Q: What does rev-vdW-DF2 give for the band of the symmetric Si-C stretch of CH3 bonded to Si (one mode per cell) at the reacting site after the step O-H* + SiMe3(NMe2) → O-SiMe3* + HNMe2 on hydroxylated α-Al2O3(1-102), with 4.1 terminal OH and 4.1 bridging OH per nm² (1.2 nm² cell) (remark: the product may have lower forms)?
A: The average interatomic distance in the bonds that stretch is 1.878 Å.

Task: estimate the rev-vdW-DF2 result for 1L SnS2 sliding on 1L HfS2 in parallel orientation from AbC-AbC to AbC-BcA stacking (sites lettered from the bottom, anions in capitals, strained to a common lattice) (remark: not checked against measurements).
Answer: theoretical interlayer shear strength, sliding out of AbC AbC stacking 409 MPa

Task: estimate the PBEsol on HSE06 geometries result for a complex of a Cl-for-O substitution and a Li-for-Ga substitution in beta-Ga2O3 (charge +1, spin 1, on the Ga site with 4 O at a mean 1.84 Å and the O site with 3 Ga at a mean 1.91 Å, about Cs symmetry, nucleus: Ga with 4 O at 1.83 to 1.86 Å, 3.19 Å from the atom with the most spin, mean of 2 alike) (remark: the isotropic part lacks core polarization).
Answer: gallium-69 contact hyperfine constant -13.2 MHz and Ga-69 dipolar hyperfine constant A_dip (A∥ = A_iso + 2A_dip) 0.41 MHz

Task: estimate the ωB97M-V/SMD//B3LYP-D4 result for the aqueous Ti(OH)3-OTi(OH)3 + HF reaction (Ti–O cleavage, TiO2 cluster model) (2 further explicit waters, etchant at 1 mol/L, a path on which the metal first binds the new group) (remark: this method missed its lab check; includes the metal's uptake of water; the metal may hold too few waters; forms with a further bridge, which can be much lower, were left out).
Answer: ΔGRC relative to isolated reactants (T = 25 °C) 0.6 kJ mol⁻¹, Gibbs energy of activation Δ‡G for TS1 measured from the isolated reactants (formation of the Ti-F bond, 25 °C) 17.1 kJ mol⁻¹, G(intermediate) − G(separated reactants) at 25 °C (bond intact, new non-aqua ligand on the metal) -35.8 kJ mol⁻¹, ΔG‡(TS2) with respect to the separated reactants for Ti–O bond scission at 25 °C 17.0 kJ mol⁻¹ and ΔG of the product complex vs. separated reactants (25 °C) -1.2 kJ mol⁻¹

Q: What does r2SCAN molecular dynamics give for one impact of a neutral 25 eV H atom on initially bare Si(100), with buckled dimers (p(2×2)), after adding 13.5 F per nm² (incident along the normal, on a line that passes 0.72 Å from F 1.0 Å above the top and 1.81 Å from Si 0.2 Å below the top, slab at 0 K, depths below the host's highest atom, negative above it) (remark: the slab is thin for this impact; one trajectory, not a mean)?
A: The projectile depth at 0.1 fs is -3.74 Å, the projectile depth at 1 fs is -3.11 Å, the projectile depth at 2 fs is -2.48 Å, the projectile depth at 2.9 fs is -1.85 Å, the projectile depth at 3.8 fs is -1.23 Å and the projectile depth at 4.8 fs is -0.62 Å.

Task: estimate the optB86b-vdW on r2SCAN geometries result for Ag impurity in Hf (space group P6_3/mmc) (remark: the same calculation in r2SCAN missed its lab check on differences between solutes).
Answer: equilibrium activation enthalpy of vacancy-assisted diffusion, with its most stable site as the zero of energy 3.12 eV

Q: What does r2SCAN meta-GGA give for an O atom (bonded to 2 In and 1 Ga; 3.43 Å from the defect) at an O vacancy (charge +2; the missing O was bonded to 1 In and 2 Ga; nearest metals In at 1.9 Å, Ga at 2.2 Å, Ga at 2.7 Å, Ga at 3.4 Å and Ga at 3.5 Å) in amorphous In-Ga-Zn oxide (In:Ga:Zn = 3:2:1) (remark: such values missed their lab check; a learned potential made the glass; includes a lasting rearrangement of the glass)?
A: The ¹⁷O quadrupole coupling C_Q (eQV_zz/h) is 5.55 MHz and the electric-field-gradient (EFG) asymmetry η is 0.23.

Q: What does ωB97M-V/SMD//B3LYP-D4 give for the aqueous-phase oxidation of AlCl2(H2O)-SbH2 (a model cluster for AlSb) with Br2 at the Al-Sb bond (3 further explicit waters, etchant at 1 mol/L, one-step oxidation) (remark: this method missed its lab check; includes the metal's uptake of water; the metal may hold too few waters)?
A: The ΔGRC relative to isolated reactants (T = 25 °C) is 0.2 kJ mol⁻¹ and the ΔG of the product complex vs. separated reactants (25 °C) is -347.7 kJ mol⁻¹.